Calculated properties

Q: What does DFT (r2SCAN) give for cubic Rh$_{2}$LiAs in Fm$\bar{3}$m, no. 225?
A: The E$_{form}$ is -0.57 eV/atom.

Q: What does r2SCAN+rVV10 give for triclinic Zn$_{4}$Cu$_{7}$Ge in P$\bar{1}$, no. 2?
A: The E$_{form}$ is -0.05 eV/atom.